{"compound": "single-silanol-terminated (101) surface of α-cristobalite SiO2 with a hydroxyl density of 4.9 nm⁻²", "system": "etch step (*O)3GeF + HF(g) + H2O(g) → (*O)2GeF2 + *OH + H2O(g) (HF breaking the Ge-O back bond, with H2O as the proton's relay; Ge in place of the reacting Si atom), 1.63 nm² cell", "method": "r2SCAN+rVV10", "remark": "the saddle covers only a later part of the step", "ZPE correction to Ea (adsorbed state → TS) [eV]": 0.04, "ΔE_ZPE of the transition state vs. separated reactants [eV]": 0.23}
{"compound": "Pt(111) with a terrace F coverage of 3.7 nm⁻²", "system": "etch step *PtF4 + *F → PtF5(g) (the Pt is an adatom, and takes F from the terrace), 1.07 nm² cell", "method": "r2SCAN+rVV10", "remark": "its electronic state is in doubt; other bonds change too", "ZPE(TS) − ZPE(IS) [eV]": 0.00}